Crystal; Space group; System; Theory; Remark; Result
P42/nmc tetragonal Hf0.5Zr0.5O2, Ga on 12.5% of cation sites, compensating O vacancies on 3.12% of O sites; -; polar-phase (111) in-plane lattice, ε∥ = -2%, this phase in its lowest-energy epitaxial orientation, single quasirandom Hf14Zr14Ga4O62 supercell; PBEsol; "not checked against measurements; the tetragonal cell is distorted, and is tetragonal only on average"; "shortest edge of the pseudocubic cell 5.031 Å; middle edge of the pseudocubic cell 5.060 Å; longest edge of the pseudocubic cell 5.132 Å"
amorphous Ta2O5 with 4.7 OH per nm²; -; reaction Mo(C6H6)2 → Mo(C6H6)* + C6H6, 1.27 nm² cell, gas at 10 Pa; transition-state theory on HSE06-D3(BJ)//r2SCAN+rVV10; "r2SCAN+rVV10 missed its lab check on sticking probabilities; a lower path may exist; a structure isn't fully relaxed; one patch of a glass that a learned potential made; the products lie above the transition state; the slab has a lower form; with estimated vibrations"; log10 of the rate constant of the reaction from the adsorbed state in s⁻¹ (250 °C) -7.4
single Cu adatom on one pseudomorphic layer of Ag grown on Mo(110); -; -; r2SCAN+rVV10; "not checked against measurements; the clean slab's structure differs between functionals; the added element's arrangement is assumed"; "hopping diffusion barrier in the easiest direction 0.284 eV; barrier for exchange with a surface atom 0.855 eV"
bixbyite In2O3; -; vanadium substituting for In, 6-fold O-coordinated In site, mean distance 2.19 Å, total magnetic moment 0 μB for q = +2 and 1 μB for q = +1; HSE06; such barriers missed their lab check, and real ones can be far lower; "classical capture barrier from the configuration-coordinate curves (electron capture at charge +2) 0.00 eV; Marcus capture barrier (electron capture at charge +2) 0.00 eV"
a-InGaZnO (In:Ga:Zn = 1:4:1); -; "Ga atom (neighbours O at 1.87, 1.95, 1.97, 1.97, 2.11 and 2.29 Å; nearest metal Ga at 2.89 Å; 4.45 Å from the defect) at an O vacancy (charge +1; the missing O was bonded to 1 In and 1 Ga; nearest metals Ga at 1.9 Å, In at 1.9 Å, Ga at 2.7 Å, Zn at 3.0 Å and Ga at 3.6 Å)"; HSE06 on r2SCAN geometries; "a learned potential made the glass; this form is never the stable one in HSE06"; "net s spin on the atom (in its PAW sphere) 0.002 electrons; net p spin on the atom (in its PAW sphere) 0.002 electrons; net d spin on the atom (in its PAW sphere) 0.001 electrons"
trivalent silicon defect bonded to three oxygen atoms near the interface of SiO2 on the polar faces of 4H-SiC; -; 4.6 Å into the amorphous SiO2 from interface 1, the Si face, (0001), of 4H-SiC against SiO2, total charge 0, reaction: Si-H + NH3 → Si-NH2 + H2; r2SCAN+rVV10 + transition-state theory with a kT/h prefactor; "one path at one site in one model; an end point may not be fully relaxed; not checked against measurements"; "log10 of the zero-point-corrected reverse rate per second (at 125 °C) -17.8; log10 of the zero-point-corrected reverse rate per second (at 400 °C) -5.0"
orthorhombic titanium silicide (TiSi2); Fddd; N at a vacancy trap on the Ti sublattice, nearest neighbors of N: 2 Si; r2SCAN; rough, from a coarse k-mesh; relaxation volume 2.3 Å³
monoclinic HfO2; P2_1/c; Mo_Hf, charge -2, spin 1, about C1 symmetry, nucleus: O with 3 Hf at 2.11 to 2.19 Å and 1 Mo at 2.36 Å, 2.36 Å from the atom with the most spin; PBEsol on HSE06 geometries; this charge is never the stable one; "isotropic ¹⁷O hyperfine coupling a -5.92 MHz; axial ¹⁷O hyperfine coupling b (A∥ = a + 2b) 1.12 MHz; quadrupole coupling eQVzz/h of ¹⁷O -0.98 MHz; net spin on the atom (in its Voronoi cell) 0.047 electrons"
wurtzite ZnO doped with 8.33% Cd on the cation sites; -; zero external stress, single Zn44Cd4O48 SQS cell, concerted ferroelectric switching via layered hexagonal geometry; PBEsol; not checked against measurements; "switching barrier 117.4 meV per formula unit; energy of the reversed state relative to the start, with the dopants left in place 0.0 meV per formula unit; spontaneous polarization (half the charge switched along c) 83.6 μC/cm²"
TiH2(SH)⁻ formation by electron attachment to gas-phase TiH3(SH) with loss of a neutral hydrogen atom; -; -; r2SCAN-D4//ωB97X-D3(BJ); not checked against measurements; thermochemical threshold energy at 0 K 1.07 eV
an isolated pair of neutral Si and Kr atoms; -; lowest electronic state found, head-on collision, by centre-of-mass energy; scalar-relativistic LDA; not checked against measurements; "distance of closest approach (at 1000 eV) 0.506 Å; distance of closest approach (at 3000 eV) 0.3312 Å"
reaction Zn(dmap)* → Zn* + dmap* on Ni(111); -; dmap: 1-dimethylamino-2-propoxide; optB88-vdW//rev-vdW-DF2; this method puts whole depositions too far uphill; reaction energy (each species adsorbed separately) -0.11 eV
bare W(110) surface; -; ordered monolayer of the alkyne C14H26 (R-C≡CH → RCC* + ½ H2, R = dodecyl); optB88-vdW on rev-vdW-DF2 geometries; this kind of calculation missed its lab check; packing density with the lowest energy per molecule (out of 3.54, 4.04 and 4.72) 3.54 molecules/nm²
aqueous cleavage of the Si-O bond of Si(OCH3)2(CH2OC(O)(CH2CH2CH3))-OCH3 by acid hydrolysis with H3O⁺; -; 3 added explicit waters, c(etchant) = 1 mol/L, along the associative path; PBE0-D3(BJ)/SMD//B3LYP-D4; "this method missed its lab check; the change with temperature is unreliable; probably too high, as the hydronium must stay beside the bond"; "log10 of the Eyring rate per bond in s⁻¹ (80 °C, 1 mol/L of etchant) 0.7; log10 of the Eyring rate per bond in s⁻¹ (160 °C, 1 mol/L of etchant) 0.9"
C; Fd-3m; Au on C's site, charge -1, 2 unpaired electrons; PBEsol; rough, as its spin state depends on the k-points; "on-site force constant of Au (softest direction) 36.8 eV/Å²; on-site force constant of Au (intermediate direction) 36.8 eV/Å²; on-site force constant of Au (stiffest direction) 47.1 eV/Å²"
the reaction CO* → C* + O* on Si-terminated TaSi2(10-12); -; -; harmonic transition-state theory on optB88-vdW//rev-vdW-DF2; the same calculation in rev-vdW-DF2 missed its lab check on barriers; "log10 of the forward rate constant in s⁻¹ (200 °C) 1.4; log10 of the forward rate constant in s⁻¹ (300 °C) 3.2; log10 of the forward rate constant in s⁻¹ (400 °C) 4.5; log10 of the reaction probability per collision from the gas (300 °C) -0.9"